First-principles data

When PtSi2 (platinum silicide) (space group Pnnm) is calculated with TM, the formation energy from the elements is -0.46 eV per atom.
When LiCrSe2 (lithium chromium selenide) (space group R3m) is calculated with r2SCAN+rVV10, the direction-averaged hole mass m_h (harmonic mean) is 0.752 m0 and the maximum site-projected spin moment is 3.034 Bohr magnetons.
We ran HSE06 on Ba2La2O5 (barium lanthanum oxide) (space group C2/m) (remark: without LO-TO splitting) and found that its highest phonon wavenumber at q = 0 (without LO–TO splitting) is 483 1/cm.
We ran r2SCAN+D3(BJ) on Sc4Zn3CdSn4 (space group Imm2) and found that its formation energy from the elements is -0.46 eV per atom.
We ran GAM on ordered SnSe0.75Te0.25 (space group R-3m) (+1.5% biaxial strain in the (0001) plane) (remark: without LO-TO splitting) and found that its highest phonon wavenumber at q = 0 (without LO–TO splitting) is 130 1/cm.
We ran SevenNet-l3i5 (machine-learned potential) on Cd3S2Se4Zn3 (space group Cm) and found that its mean atomic volume is 25.5 Å³ per atom.
We ran r2SCAN on intermetallic Ta4Nb4NiPd3 (space group I4mm) (at 6 GPa) and found that its volume strain ε_V is -2.768 %.
When ordered In0.6Al0.4P0.4As0.6 (space group R3m) is calculated with r2SCAN, the mean atomic volume is 25.1 Å³ per atom.